First-principles data

NiAl₂O₄ (space group Cm, no. 8) was studied in r2SCAN+U, where its mean Ni Bader volume equals 8.7 Å^3, its mean Al Bader volume equals 3.4 Å^3 and its mean O Bader volume equals 12.5 Å^3.
Rb₃PaF₈ (space group I4/mmm, no. 139) was studied in DFT-r2SCAN, where its E_above_hull equals 0.0 meV/atom, its E_coh per atom equals 4.95 eV atom⁻¹, its crystallographic density Dx equals 4.57 g cm⁻³ and its formation energy with SOC equals -3.654 eV atom⁻¹.
CaCuZn₃ (space group Cmcm, no. 63) was studied in DFT-r2SCAN, where its formation enthalpy equals -0.20 eV atom⁻¹.
Within r2SCAN+rVV10, Sr₅Ge₂Sb₂ (space group Cmce, no. 64) is found to have a minimum Ge–Ge interatomic distance of 2.45 Å and a nearest-neighbour bond length d(Sr–Sb) of 3.29 Å.
KNaCeBr₆ (space group P4₂nm, no. 102) was studied in r2SCAN+rVV10, where its K 3p orbital occupancy per atom equals 6.0, its occupied K 3p band centre relative to the VBM equals -11.72 eV, its Ce 5d orbital occupancy per atom equals 2.0, its Ce 4f orbital occupancy per atom equals 1.0, its occupied Ce 4f band centre relative to the VBM equals -0.88 eV and its Br 4p orbital occupancy per atom equals 5.4.
Sc₄HfN₄ (space group R3̄m, no. 166) was studied in DFT-r2SCAN, where its absorption cross section per unit volume of a small sphere in water from 400 to 700 nm equals 36 μm²/μm³ and its absorption cross section per unit volume of a small sphere in water from 700 to 1350 nm equals 7.5 μm²/μm³.
W₂CoRh₅ (space group Amm2, no. 38) was studied in DFT-r2SCAN, where its nearest-neighbour bond length d(W–Rh) equals 2.64 Å, its nearest-neighbour bond length d(W–Co) equals 2.65 Å and its minimum Rh–Rh interatomic distance equals 2.66 Å.
Within r2SCAN+rVV10, KYI₄ (space group C2/m, no. 12) is found to have a Vzz at the K nucleus of -1.25 ×10²¹ V/m², a K-site field-gradient asymmetry parameter of 0.49, a magnitude of the K quadrupole coupling constant of 1.82 MHz, a highest nuclear quadrupole resonance frequency of potassium of 0.948 MHz, a Vzz at the Y nucleus of -5.74 ×10²¹ V/m² and an Y-site field-gradient asymmetry parameter of 0.31.
Ca₂Pd₂AgIn₅ (space group P4/mbm, no. 127) was studied in DFT-r2SCAN, where its average net Bader charge per Ca atom equals 1.38 e, its average net Bader charge per Pd atom equals -1.02 e, its average net Bader charge per Ag atom equals -0.30 e and its average net Bader charge per In atom equals -0.09 e.
ZnTa₂(P₂O₇)₃ (space group P2₁/c, no. 14) was studied in r2SCAN+SOC, where its r2SCAN Eg w/ SOC equals 3.76 eV.
Within r2SCAN shifted to the HSE06 gap, AcP₂O₆Cl (space group C2/c, no. 15) is found to have a direct-transition absorption onset at α = 1 × 10⁴ cm⁻¹ of 6.31 eV, a theoretical energy difference ΔE (absorption onset minus band gap) of 0.33 eV, a direct-transition absorption onset at α = 10 × 10⁴ cm⁻¹ of 7.35 eV, an α at 589 nm (direct transitions only) of 0.00 per μm and an ideal solar cell efficiency for a 0.5 μm thick absorber with direct absorption only of 0.0 %.
CsAu(IO₃)₄ (space group C2, no. 5) was studied in DFT-r2SCAN, where its incompressibility equals 19 GPa.
Within DFT-r2SCAN, HfVO4F (space group C2/m) is found to have a conduction-band effective mass along the [101̄] axis of 1.1 mₑ, a me*[010] of 2.0 mₑ and an electron effective mass along a direction 19° from [101] of 3.4 mₑ.
Au₅In₄Ga (space group P1, no. 1) was studied in DFT-r2SCAN, where its gold 5d density of states at the Fermi energy per eV per gold atom equals 0.075, its indium 5s density of states at the Fermi energy per eV per indium atom equals 0.13, its indium 5p density of states at the Fermi energy per eV per indium atom equals 0.34, its gallium 4s density of states at the Fermi energy per eV per gallium atom equals 0.11 and its gallium 4p density of states at the Fermi energy per eV per gallium atom equals 0.36.
Within r2SCAN+SOC, Zn2Ge2As3P (space group C2) is found to have a ΔSO of 0.25 eV, a spin-orbit-induced spin splitting in the valence band of 3 meV, a linear-in-k valence-band spin-splitting parameter of 0.32 eV Å, a conduction-band spin splitting Δc of 1 meV and a CB spin-splitting coefficient α of 0.24 eV Å.
Within DFT-r2SCAN, TaCo2B2 (space group Cmc21) is found to have a Ta 5d orbital occupancy per atom of 3.9, a band center ε_5d − EF of occupied Ta states of -3.50 eV, a Co 3d orbital occupancy per atom of 7.8, a band center ε_3d − EF of occupied Co states of -2.42 eV, a B 2p orbital occupancy per atom of 2.7 and a band center ε_2p − EF of occupied B states of -4.67 eV.